{"compound": "amorphous oxide of In and Zn in the atomic ratio 2:1", "system": "In atom (bonded to 5 O at 2.10 to 2.19 Å), quenched structure 3, no defects", "method": "LAK on r2SCAN geometries", "remark": "such values missed their lab check, which had only other elements; a learned potential made the glass", "C_Q (e²qQ/h) of ¹¹⁵In [MHz]": -197}
{"compound": "amorphous form of InGaZnO4", "system": "In atom (bonded to 6 O; 3.92 Å from the defect) at an O vacancy (charge +2; the missing O was bonded to 2 Ga and 1 Zn; nearest metals Zn at 2.1 Å, Ga at 2.4 Å, Zn at 2.9 Å, Ga at 2.9 Å and In at 3.1 Å)", "method": "HSE06 on r2SCAN geometries", "remark": "such values missed their lab check, which had only other elements; a learned potential made the glass", "C_Q (e²qQ/h) of ¹¹⁵In [MHz]": 177}